Computed values

YScO3(100) (Pnma)/ZnGeP2(110) (I-42d) heterointerface; r²SCAN+rVV10 with HSE06 band edges; valence offset (film less substrate) -2.78 eV; conduction offset (film less substrate) 1.66 eV